Formula; Case; Method; P 3p contribution to the orbital occupied by the extra electron at the optimized anion geometry [%]; Cl 3p contribution to the orbital occupied by the extra electron at the optimized anion geometry [%]; rms radius of the added electron's orbital at the anion equilibrium geometry [Å]
gaseous PHCl; name: chlorohydridophosphorus; ωB97M-V//ωB97X-D3(BJ); 90; 8; 1.7